BiMnO3 (space group C2/c), (111) surface, ending in O (out of BiO) over half a plane of O, Bi (out of BiO) and Bi | r2SCAN meta-GGA | E_vac − E_F: 3.84 eV